silicon, Li-Au pair (Li_i–Au_Si), charge -1, Cs but nearly C3v symmetry, atom: the defect's Li, with 1 Au and 9 Si as neighbours
functional: RPBE at r2SCAN's lattice
Einstein frequency along the stiffest axis (all other atoms fixed, 64-site supercell, single k-point): 450 cm^-1

3C-SiC in F-43m, N on C's site next to interstitial H, 3C polytype, charge 0, C2v symmetry, atom: the defect's N, with 4 Si and 1 H as neighbours
functional: r2SCAN meta-GGA
largest wavenumber from the one-atom partial Hessian (rest of the lattice frozen): 643 cm^-1
Einstein wavenumber along the intermediate principal axis (all other atoms fixed): 641 cm^-1
ν̃_E (softest axis, all other atoms fixed): 559 cm^-1

boron nitride in F-43m, vacancy-C pair (VB–CB), charge -2, Cs symmetry, atom: the defect's C, with 4 N as neighbours
functional: HSE06 at r2SCAN's lattice
largest wavenumber from the one-atom partial Hessian (rest of the lattice frozen): 1059 cm^-1

aluminum nitride, Ge-B pair (GeAl–BAl), charge -1, Cs symmetry, atom: the defect's B, with 3 N as neighbours
functional: r2SCAN meta-GGA
largest wavenumber from the one-atom partial Hessian (rest of the lattice frozen): 1068 cm^-1
Einstein wavenumber along the intermediate principal axis (all other atoms fixed): 741 cm^-1
ν̃_E (softest axis, all other atoms fixed): 565 cm^-1